Simulation summary

Task: estimate the GGA-PBE result for Al4 As3 Sb1 [Cm].
Answer: unit-cell edge length a 13.73 angstrom, unit-cell edge length b 4.144 angstrom, unit-cell edge length c 7.173 angstrom, density 3.756 g/cm3, mean nearest-neighbour distance 2.504 angstrom and lattice parameter β (conventional cell) 100.1 deg

Task: estimate the GGA-PBEsol result for Al substituting for Si (12-fold site) in TiSi2 [C2/c] (1 in 20).
Answer: unit-cell edge length a 3.530 angstrom, unit-cell edge length b 13.33 angstrom, unit-cell edge length c 3.578 angstrom, mean distance between the dopant and its 12 nearest neighbours 2.749 angstrom and ΔV_atom/V_atom 0.508 %

Task: estimate the GGA-PBEsol result for Al1 Co2 Nb1 [P4/mmm].
Answer: unit-cell edge length a 2.766 angstrom and unit-cell edge length c 6.495 angstrom

Q: What does GGA-PBEsol give for Ti_Zr (next to 6 Hf and 6 Zr) in Hf2 Pb1 Zr3 [P-6m2] (8.33% Ti)?
A: The unit-cell edge length a is 3.224 angstrom, the unit-cell edge length c is 14.97 angstrom, the mean distance between the dopant and its 12 nearest neighbours is 3.145 angstrom and the ΔV_atom/V_atom is -0.945 %.

Q: What does GGA-PBEsol give for a (110)-cut slab of Ag1 Li1 (about 11 Å thick)?
A: The unit-cell edge length a is 3.141 angstrom, the unit-cell edge length b is 4.442 angstrom, the mean nearest-neighbour distance is 2.660 angstrom and the vertical height h between the lowest and highest atoms is 9.124 angstrom.

Q: What does GGA-PBE give for Ge_P (next to 1 Al and 3 In) in Al1 As2 In3 P2 [R3m] (25% Ge)?
A: The unit-cell edge length a is 4.211 angstrom, the unit-cell edge length c is 42.03 angstrom, the mean distance between the dopant and its 4 nearest neighbours is 2.664 angstrom and the ΔV_atom/V_atom is 1.792 %.

Task: estimate the GGA-PBEsol result for NbWCSi [Pmm2].
Answer: unit-cell edge length a 2.844 angstrom, unit-cell edge length b 2.864 angstrom and unit-cell edge length c 6.578 angstrom

Q: What does GGA-PBEsol give for Ge7 Si3 [Imm2]?
A: The unit-cell edge length a is 3.970 angstrom, the unit-cell edge length b is 19.81 angstrom and the unit-cell edge length c is 5.601 angstrom.